wurtzite GaN [P63mc], Be on Ga's site next to interstitial Be, charge +1, Cs symmetry, local vibrational mode: the 9th highest of 10, in a phonon gap; DFT-r2SCAN; normalized kinetic energy distribution (KED) weight in the mode for a neighboring N atom 1.59 Å away from the defect's Be: 0.18; fraction of the mode's kinetic energy on an N atom 1.77 Å from the defect's Be (larger fraction of 2 such atoms): 0.15; fraction of the mode's kinetic energy on the defect Be atom that is closer to its nearest N: 0.15; mode kinetic energy fraction on N at 1.77 Å from the defect Be atom (lower value of 2 such neighbors): 0.14; proportion of the vibrational mode's kinetic energy carried by the defect Be with the larger separation from its closest N: 0.06; normalized kinetic energy distribution (KED) weight in the mode for a neighboring N atom 1.79 Å away from the defect's Be: 0.05
zinc-blende ZnS [F-43m], interstitial H, charge -1, C2v symmetry, local vibrational mode: the highest of 3; DFT-r2SCAN; proportion of the vibrational mode's kinetic energy localised on the hydrogen of the defect: 0.99; angular deviation from ⟨110⟩ of the motion of the hydrogen atom in the defect: 0 °